{"formula": "β-Si3N4(0001) with 6.0 NH2 and 6.0 NH per nm²", "case": "reaction NH2* + H2O2 → OOH* + NH3 (surface group's replacement), 1.50 nm² cell", "xc": "HSE06-D3(BJ)//r2SCAN+rVV10 with a CCSD(T) cluster correction", "remark": "not checked against measurements", "energy change on reactant adsorption (adsorbed minus separated) [eV]": -0.61, "reaction energy after byproduct desorption, relative to the separated reactants [eV]": -0.37, "energy of the adsorbed products relative to the separated reactants, prior to desorption [eV]": -0.67, "volatile by-product desorption energy [eV]": 0.30}
{"formula": "clean AlN(10-10)", "case": "reaction AlCl3(g) → AlCl2* + Cl* (dissociative adsorption; AlCl2 goes to the N atom and Cl to the Al atom) at two top atoms that face each other across a trough (bare Al and bare N), 1.23 nm² cell", "xc": "r2SCAN+rVV10", "remark": "not checked against measurements", "energy change on reactant adsorption (adsorbed minus separated) [eV]": -4.31, "relative energy of the product (non-interacting reactants taken as zero) [eV]": -4.13}
{"formula": "monoclinic HfO2(-111) hydroxylated to 2.3 terminal OH/nm² and 2.3 bridging OH/nm²", "case": "reaction O-H* + InCp → O-In* + CpH (first ligand exchange), A_cell = 1.31 nm²", "xc": "r2SCAN+rVV10", "remark": "not checked against measurements", "energy change on reactant adsorption (adsorbed minus separated) [eV]": -0.88, "reaction energy from separated reactants to separated products at the most favorable site found [eV]": -0.11}
{"formula": "a-SiO2 (4.1 OH/nm²)", "case": "etch step (*O)3SiF + HBr(g) → (*O)2SiBrF + *OH (HBr breaking the Si-O back bond), at the silicon atom that originally has one 1.58 Å Si-F bond and 1.60, 1.61 and 1.63 Å Si-O bonds, losing the 1.63 Å bond, 1.45 nm² per cell", "xc": "HSE06-D3(BJ)//r2SCAN+rVV10 with a ωB97M-V cluster correction", "remark": "not checked against measurements; one patch of a glass that a learned potential made; one site of one small amorphous model; the reference surface relaxed to a lower form; the surface is metastable, as it has a lower form", "energy change on adsorption of the intact reactant (negative if bound) [eV]": -0.32, "E_rxn (product minus isolated reactants) [eV]": -0.59}
{"formula": "GaAs(110) surface without adsorbates", "case": "reaction AsH2C(CH3)3(g) → AsHC(CH3)3* + H* (dissociative adsorption; AsHC(CH3)3 goes to the Ga atom and H to the As atom) at two top atoms that face each other across a trough (bare Ga and bare As), in-plane supercell area 1.35 nm²", "xc": "RPBE//r2SCAN+rVV10", "remark": "not checked against measurements", "energy of adsorption before reaction, with negative values for bound states [eV]": -0.07, "energy change on going from the separated reactants to the product [eV]": 0.38}
{"formula": "Si(111):H (1 H per top Si)", "case": "etch step (*Si)3Si(CH3) + HF(g) → (*Si)2SiF(CH3) + *SiH (HF breaking the Si-Si back bond), A_cell = 1.15 nm²", "xc": "HSE06-D3(BJ)//r2SCAN+rVV10", "remark": "not checked against measurements", "energy change on adsorption of the intact reactant (negative if bound) [eV]": -0.16, "E_rxn (product minus isolated reactants) [eV]": 0.01}
{"formula": "diamond(100)-(2×1), with one F on each dimer atom", "case": "etch step (*C)2(*CF)CF + H(g) → (*C)(*CF)CHF + *C• (H• breaking the C-C back bond), 1.01 nm² cell", "xc": "ωB97M-V//r2SCAN+rVV10", "remark": "not checked against measurements", "energy of adsorption before the reaction step (negative if bound) [eV]": 0.01, "energy change from the separated reactants to the product [eV]": 1.43}
{"formula": "Ge(111):H (1 H per top Ge)", "case": "etch step (*Ge)SiH2(OH) + H2O(g) → *GeH + SiH2(OH)2(g) (H2O breaking the last Si-Ge back bond), A_cell = 1.25 nm²", "xc": "rev-vdW-DF2//r2SCAN+rVV10", "remark": "not checked against measurements", "energy change on adsorption of the intact reactant (negative if bound) [eV]": -0.37, "reaction energy ΔE_r (free reactants → free products) [eV]": -0.55, "ΔE (separated reactants → adsorbed products) [eV]": -0.78, "desorption energy E_des of the volatile product [eV]": 0.23}